Computed values

DFT (r2SCAN) run on triclinic Ag3Al4Ga2 (P-1) finished: volume = 16.6 Å³ per atom
DFT (r2SCAN) run on orthorhombic Au9La2Zn3 (C222) finished: field gradient Vzz (La) = -2.38 ×10²¹ V/m², field gradient's asymmetry (La) = 0.03, quadrupole coupling size (La) = 11.8 MHz, highest NQR line (La) = 2.54 MHz
DFT (r2SCAN) run on hexagonal BaSiZn (P-6m2) (remark: metallic, and in good metals electrons carry most of the heat) finished: bulk over shear modulus = 1.40, longitudinal sound speed = 4.43 km/s, transverse sound speed = 2.68 km/s, mean sound speed = 2.96 km/s, Debye temperature = 295 K, minimum lattice thermal conductivity = 0.61 W/(m K)
r2SCAN+U run on tetragonal F6MnSr2 (P42/mnm) finished: quadrupole coupling size (Mn) = 20.3 MHz, highest NQR line (Mn) = 5.96 MHz